Calculated properties

crystal	system	functional	remark	transition-state energy referenced to the vapor-phase reactant [eV]
reaction MoCp2Cl2* → Mo(cyclo[CCHCHCHCH])CpCl2* + H* on Mo(110) precovered with 11.4 O per nm²	1.75 nm² surface supercell	RPBE//rev-vdW-DF2	the layer has a lower arrangement that the search missed; the layer rearranges into a higher form than its reference, and a lower one may exist; any barrier to entering the layer is left out	0.97